First-principles data

* Cs₂PtF₆ (caesium hexafluoroplatinate(IV)) (P3̄m1), Sr at the Cs position, 25% Sr doping: AM05 net spin moment of the cell 1 μB, largest spin moment on one atom 0.637 μB
* Ga₇As₆Sb (Cm): vdW-DF3-opt2 calculated gap between filled and empty levels 0.000 eV
* Ba₈CaSe₃Te₆ (P31m): LDA mean electron effective mass 0.36 electron masses
* Co₅Ni₂Al₇ (C2/m), neutral antisite Ni on the Al sublattice (next to 6 Al, 6 Co and 2 Ni), 28-atom supercell, referenced to the pure elements: r2SCAN formation energy 1.46 eV
* Ba2LaRuO6 (R-3), Li substituting for Ru, 1 in 4: r2SCAN (remark: not the ground state; doubtful: the moment doesn't fit the electron count, so bands are partly filled on this k-mesh) net spin moment of the cell 10.41 μB, largest spin moment on one atom 1.557 μB
* InGa2AlO6 (R-3), (11-20) surface, 10.3 Å film: HSE06 surface energy 1.24 J/m²
* BaAgF₆ (C2/m): LDA (remark: doubtful) density of states within about 0.2 eV of the Fermi level 0.577 states/eV per atom
* MgTeMoO6, V substituting for Mo in a sheet, 1 in 4: PBEsol (remark: doubtful) work function 7.85 eV